Computed values

- a 5-atom Ru cluster on TiN(111), with a full layer of NH in the places of the next N, lowest form found, unreacted with the surface: RPBE (remark: the same calculation in r2SCAN+rVV10 missed its lab check; a much lower form may have been missed; rests on an intact structure that is metastable against reacting with the surface; an idealized termination) −E_form per atom of the adsorbed cluster, relative to isolated adatoms (positive = stable) 0.81 eV, ΔE for detaching one adatom to infinite separation on the surface 1.38 eV, energy per atom relative to the bulk metal 2.69 eV, cluster binding energy per atom with respect to atoms in vacuum (> 0 if bound) 3.28 eV, dissociation energy into adsorbed 3-atom and 2-atom clusters 3.00 eV
- a 5-atom In cluster on Si(100)-(2×1), with one H on each dimer atom, lowest form found, unreacted with the surface: r2SCAN+rVV10 (remark: this method missed its lab check; a larger cell may hold a lower, longer shape; rests on an intact structure that is metastable against reacting with the surface) −E_form per atom of the adsorbed cluster, relative to isolated adatoms (positive = stable) 0.54 eV, ΔE for detaching one adatom to infinite separation on the surface 0.69 eV, cluster binding energy per atom with respect to atoms in vacuum (> 0 if bound) 1.63 eV, dissociation energy into adsorbed 3-atom and 2-atom clusters 0.89 eV
- 3 Mo atoms clustered on an α-cristobalite SiO2(101) surface having 4.9 single surface hydroxyls (one OH per Si) per nm², lowest form found, unreacted with the surface: PBEsol (remark: the same calculation in r2SCAN+rVV10 missed its lab check; rests on an intact structure that is metastable against reacting with the surface; the flat form isn't level) −E_form per atom of the adsorbed cluster, relative to isolated adatoms (positive = stable) 2.83 eV, energy per atom relative to the bulk metal 3.99 eV, cluster binding energy per atom with respect to atoms in vacuum (> 0 if bound) 3.13 eV